First-principles data

Formula	Space group	Case	Method	Result
Hf3 Pt1 Se8	P-3m1	(0001)-plane biaxial strain: -0.8%	rVV10	elastic strain energy 1.377 meV atom⁻¹; average in-plane stress (tensile positive) -1.120 GPa
Pb3 S2 Se4 Sn3	P-3m1	+0.75% uniaxial strain parallel to [1-100]	PBEsol	elastic strain energy 0.271 meV atom⁻¹; longitudinal stress in uniaxial tension (+) or compression (−) 0.440 GPa
Cu2 O2 Sr1	I4_1/amd	+1.6% uniaxial strain parallel to [110]	LDA	elastic strain energy 0.696 meV atom⁻¹; longitudinal stress in uniaxial tension (+) or compression (−) 1.030 GPa
Mg4 S1 Se3	Pm-3m	-1.5% strain along the [001] axis, no transverse cell relaxation	LDA	elastic strain energy 2.089 meV atom⁻¹; longitudinal stress in uniaxial tension (+) or compression (−) -2.328 GPa
Cd3 S1 Se2 Te1 Zn1	Cm	+2% uniaxial strain parallel to [010]	PET-OMat-S (machine-learned potential)	elastic strain energy 1.652 meV atom⁻¹; longitudinal stress in uniaxial tension (+) or compression (−) 0.922 GPa
Li2Mg2TlGaO6	C2	+0.75% biaxial strain in the (001) plane	PBEsol	elastic strain energy 0.966 meV atom⁻¹; average in-plane stress (tensile positive) 2.052 GPa
Ca3Sn2PbTe6	C2/m	+0.5% biaxial strain in the (001) plane	PET-OMAD-S (machine-learned potential)	elastic strain energy 0.405 meV atom⁻¹; average in-plane stress (tensile positive) 0.406 GPa
S1 Te1 Zn2	P-4m2	+1.6% uniaxial strain parallel to [001]	PBEsol	elastic strain energy 0.727 meV atom⁻¹; longitudinal stress in uniaxial tension (+) or compression (−) 0.801 GPa
bismuth niobate	Cmc2_1	+2.25% strain along the [010] axis, no transverse cell relaxation	r2SCAN	elastic strain energy 2.533 meV atom⁻¹; longitudinal stress in uniaxial tension (+) or compression (−) 2.545 GPa
Cd1 Pb2 S3	Immm	(001)-plane biaxial strain: -1.6%	SevenNet-l3i5 (machine-learned potential)	elastic strain energy 4.011 meV atom⁻¹; average in-plane stress (tensile positive) -1.632 GPa
33R-silicon carbide	R3m	+1% biaxial strain parallel to (11-20), zero out-of-plane strain	Tersoff (force field)	elastic strain energy 3.677 meV atom⁻¹; average in-plane stress (tensile positive) 5.885 GPa
Al1 Cu2 In1 Se4	I-4	(001)-plane biaxial strain: +1.5%	PBEsol	elastic strain energy 2.187 meV atom⁻¹; average in-plane stress (tensile positive) 1.022 GPa
Al3 In1 N4	Pm	(010)-plane biaxial strain: +1%	PBEsol	elastic strain energy 2.586 meV atom⁻¹; average in-plane stress (tensile positive) 3.625 GPa
AlGa2PAs2	I-4m2	+2% uniaxial strain along [100]	r2SCAN	elastic strain energy 3.445 meV atom⁻¹; longitudinal stress in uniaxial tension (+) or compression (−) 2.472 GPa
zinc-blende CdS	F-43m	+1% biaxial strain in the (111) plane	PET-MAD-S 1.6 (machine-learned potential)	elastic strain energy 1.574 meV atom⁻¹; average in-plane stress (tensile positive) 0.946 GPa
B2 Ge1 Mg1 O6	R-3	(11-20)-plane biaxial strain: +4.5%	r2SCAN+rVV10	elastic strain energy 35.00 meV atom⁻¹; average in-plane stress (tensile positive) 13.10 GPa
BeO	P42/mnm	+2% uniaxial strain along [110]	r2SCAN	elastic strain energy 3.153 meV atom⁻¹; longitudinal stress in uniaxial tension (+) or compression (−) 7.107 GPa
Al2 As3 In3 P2	R3m	(0001)-plane biaxial strain: -0.5%	PET-OMat-S+D3(BJ) (machine-learned potential)	elastic strain energy 0.555 meV atom⁻¹; average in-plane stress (tensile positive) -0.699 GPa
Bi4 Se1 Te5	R-3m	+0.8% uniaxial strain parallel to [1-100]	r2SCAN+rVV10	elastic strain energy 0.357 meV atom⁻¹; longitudinal stress in uniaxial tension (+) or compression (−) 0.426 GPa
Bi1 I1 Zn1	Cmcm	-1.6% uniaxial strain parallel to [001]	LDA	elastic strain energy 0.702 meV atom⁻¹; longitudinal stress in uniaxial tension (+) or compression (−) -0.505 GPa
Al4 Ga1 In1 N3 P3	Cm	+3% uniaxial strain parallel to [100]	SevenNet-l3i5 (machine-learned potential)	elastic strain energy 4.315 meV atom⁻¹; longitudinal stress in uniaxial tension (+) or compression (−) 2.929 GPa
Al1 Co1 Mn2	F-43m	+1% uniaxial strain parallel to [001]	MACE-MPA-0 (machine-learned potential)	elastic strain energy 0.373 meV atom⁻¹; longitudinal stress in uniaxial tension (+) or compression (−) 0.998 GPa
Cs1 N4 Rb1 V2	F-43m	-2% uniaxial strain parallel to [110]	r2SCAN	elastic strain energy 2.841 meV atom⁻¹; longitudinal stress in uniaxial tension (+) or compression (−) -2.548 GPa
H5 K1 Rb4	R-3m	(0001)-plane biaxial strain: -1%	r2SCAN	elastic strain energy 0.410 meV atom⁻¹; average in-plane stress (tensile positive) -0.256 GPa
Hf1 Se1 Te1	P3m1	(0001)-plane biaxial strain: +1%	optB88-vdW	elastic strain energy 1.526 meV atom⁻¹; average in-plane stress (tensile positive) 1.016 GPa
Ca1 S4 Sr3	P4/mmm	+3% biaxial strain parallel to (100), zero out-of-plane strain	PBEsol	elastic strain energy 17.65 meV atom⁻¹; average in-plane stress (tensile positive) 3.441 GPa
InAl3SbAs3	P3m1	+3% biaxial strain in the (10-10) plane, other dimensions held	r2SCAN+SOC	elastic strain energy 21.45 meV atom⁻¹; average in-plane stress (tensile positive) 4.160 GPa
NaMgBN2	I-4m2	-1.5% uniaxial strain along [001]	PBEsol	elastic strain energy 0.736 meV atom⁻¹; longitudinal stress in uniaxial tension (+) or compression (−) -1.038 GPa
Sc3CuO6	P-1	-1.5% biaxial strain in the (010) plane	MACE-MPA-0 (machine-learned potential)	elastic strain energy 5.142 meV atom⁻¹; average in-plane stress (tensile positive) -4.986 GPa
Cd2 Hg1 Mg1 Se4	I-42m	(001)-plane biaxial strain: +1.2%	LDA	elastic strain energy 1.071 meV atom⁻¹; average in-plane stress (tensile positive) 0.515 GPa
As1 Cd1 P1 Sn1	I2_12_12_1	(100)-plane biaxial strain: +1%	r2SCAN	elastic strain energy 1.307 meV atom⁻¹; average in-plane stress (tensile positive) 0.767 GPa
tetragonal PTO	P4mm	+3% biaxial strain parallel to (100), zero out-of-plane strain	PET-OMAD-S+D3(BJ) (machine-learned potential)	elastic strain energy 16.07 meV atom⁻¹; average in-plane stress (tensile positive) 6.376 GPa